According to GGA-PBEsol, Os (osmium) (space group P6$_3$/mmc) (+1.6% (0001) biaxial strain, out-of-plane dimension fixed) has a nearest-neighbor distance averaged over all atoms of 2.684 Å, a smallest first-neighbour distance of osmium of 2.684 Å and a distance from Os to its farthest first-shell neighbor of 2.772 Å.

At the GGA-PBEsol level, GaP (gallium monophosphide) (+1.6% (001) biaxial strain, out-of-plane dimension fixed) shows a nearest-neighbor distance averaged over all atoms of 2.379 Å, a smallest first-neighbour distance of gallium of 2.379 Å and a distance from Ga to its farthest first-shell neighbor of 2.379 Å.

At the GGA-PBEsol level, the calcium cadmium arsenide CaCd$_2$As$_2$ (space group P-3m1) (at the lattice parameters of CaZn$_2$As$_2$) shows a nearest-neighbor distance averaged over all atoms of 2.639 Å and a mean bond length between the Cd site and its 4 nearest neighbours of 2.635 Å.

At the GGA-PBEsol level, HfNi2 (space group Fd-3m) (on the lattice of HfW2) shows a nearest-neighbor distance averaged over all atoms of 2.820 Å and a mean bond length between the Ni site and its 6 nearest neighbours of 2.667 Å.